Computed values

tetragonal CuSbN2 [I-42d] | PET-OMAD-S (machine-learned potential) | lowest zone-center optical phonon frequency (negative if imaginary) 65.37 cm^-1
Cs2RbCrF6 [Fm-3m] | PBEsol+DMFT | maximum long-time d-shell magnetic moment in the paramagnetic phase 2.926 μB | max. instantaneous d moment 3.010 μB
orthorhombic In2Sc3YN6 [Amm2], -1.2% biaxial strain in the (001) plane | vdW-DF-cx (remark: doubtful) | mh* (harmonic average over directions) 0.436 m0
Rb2Au6SnSi [R3m] | WC (remark: doubtful: it includes the strain energy of another functional's geometry) | formation energy from the elements -0.2 eV/atom
triclinic AlSeCl7 [P1] | SG4 (remark: doubtful) | mh* (harmonic average over directions) 6.055 m0
YAsO4 [I41/amd] | r2SCAN | lowest zone-center optical phonon frequency (negative if imaginary) -665.0 cm^-1
tetragonal AlB4N5 [I-4m2] | PBEsol | formation energy from the elements -1.2 eV/atom
β-MnO2 [P42/mnm], +0.75% biaxial strain in the (001) plane | MACE-MPA-0 (machine-learned potential) | strain energy Es 0.870 meV atom⁻¹ | mean in-plane stress (negative in compression) 1.869 GPa
tetragonal Pd5YInAsP [P4mm] | PBEsol | density of states within about 0.2 eV of the Fermi energy 0.430 states/eV per atom
cubic ZnPtNbLi [F-43m] | LDA | electron effective mass 0.20 m0
monoclinic Ir6Ru2Cr [C2/m] | MACE-MPA-0 (machine-learned potential) | bulk modulus K 371 GPa
tetragonal V2NbZrGe2 [P4mm] | rSCAN (remark: doubtful: it includes the strain energy of another functional's geometry) | formation energy from the elements -0.6 eV/atom
orthorhombic Co2SbPO6 [Cmcm] | PBEsol (remark: not the ground state) | formation energy from the elements -1.4 eV/atom
WMo3 [P2/m], +0.75% uniaxial strain along [001] | EAM (force field) | strain energy Es 0.959 meV atom⁻¹ | applied uniaxial stress (σ > 0 for tension) 2.597 GPa
monoclinic TaLuN2O [P21/c] | r2SCAN | calculated smallest direct gap 2.717 eV
orthorhombic AlCu3Nb [Cmcm] | HSE06 | formation energy from the elements -0.1 eV/atom
hexagonal GaInO3 [P63/mmc] | r2SCAN | formation energy from the elements -2.0 eV/atom
rhombohedral Zr2ZnFeO6 [R3] | PBEsol | max. atomic spin moment ms 3.495 μB
tetragonal Al3CuCo3Ru [P4mm] | r2SCAN | length of lattice vector a 3.001 angstrom | c lattice constant 10.95 angstrom | crystallographic density Dx 7.117 g/cm³ | nearest-neighbor distance averaged over all atoms 2.470 angstrom
orthorhombic NiPt3Fe3Mn [Pmm2] | r2SCAN (remark: doubtful: the average over energy may be far from the value at the Fermi level itself, and can even change the other way) | density of states within about 0.2 eV of the Fermi energy 0.558 states/eV per atom
MnSe [P-3m1], -2% biaxial strain in the (0001) plane | HSE06 | calculated electronic band gap 2.6 eV; vs measured: unstrained MnSe (NaCl type, Fm-3m): band gap 2.5 eV
orthorhombic Au5Mn [Pmmn], no spin | r2SCAN-L (remark: doubtful: it includes the strain energy of another functional's geometry) | energy referenced to the solution from a ferromagnetic initial guess 2538 meV per Mn atom
tetragonal Ir4La2GeSi3 [P-4m2], -1.2% biaxial strain in the (001) plane | r2SCAN | volume per atom 18 A^3/atom
rhombohedral Sn2RbKO3 [R-3m] | LDA | calculated electronic band gap 1.0 eV
cubic AuW3 [Pm-3n], +0.8% uniaxial strain along [111] | r2SCAN+SOC | calculated electronic band gap 0.0 eV
ScTiN2 [P4/mmm], on the lattice of ScZrN2 | HSE06 | density of states within about 0.2 eV of the Fermi energy 0.231 states/eV per atom | mean magnitude of the group velocity on the Fermi surface 7.964 10⁵ m/s
monoclinic ZrMgLi2SeS3 [Pm] | HSEsol | calculated electronic band gap 1.4 eV
monoclinic Pt3ZrGe4 [Pm] | MACE-MPA-0 (machine-learned potential) | formation energy from the elements -0.5 eV/atom
tetragonal Bi4RuBr2 [I4/m], +3% biaxial strain in the (110) plane, other dimensions held | HSE06+D3(BJ) | calculated smallest direct gap 1.530 eV
tetragonal Ni4Co4N [I4/mmm], +3.6% uniaxial strain along [001], other dimensions held | HSE06 | calculated electronic band gap 0.0 eV
tetragonal NbTaZrSb [I4/mmm] | PBEsol (remark: without LO-TO splitting) | ω_max(Γ) 222 cm^-1
orthorhombic AlIn7Sb8 [Amm2], -3% uniaxial strain along [010] | HSE06 | length of lattice vector a 9.203 angstrom | b 8.919 angstrom | c lattice constant 13.16 angstrom | crystallographic density Dx 5.550 g/cm³ | nearest-neighbor distance averaged over all atoms 2.763 angstrom | shortest In–neighbor distance in the first coordination shell 2.795 angstrom